According to PET-OMAD-S (machine-learned potential), the (110) surface of V<sub>2</sub>In intermetallic (I4/mmm) (11.2-Å-thick slab) has a surface energy of 1.75 J/m2.
At the HSE06 level, the lanthanum scandium bismuth phosphide La<sub>2</sub>Sc<sub>2</sub>Bi<sub>2</sub>P (I4/mmm) (remark: doubtful: it includes the strain energy of another functional's geometry) shows a formation energy of -1.18 eV/atom.
According to DD-RSH-CAM, the scandium zinc gallium oxide ScZn<sub>3</sub>GaO<sub>6</sub> (R3m) has a computed widest gap near the Fermi level of 5.005 eV and a computed gap between filled and empty levels of 5.005 eV.
At the r2SCAN+SOC level, Ca substituting for Sr in Sr2Rh3Sn (R-3m) (1 in 8) shows a density of states within about 0.4 eV of the Fermi level of 0.595 states/eV per atom.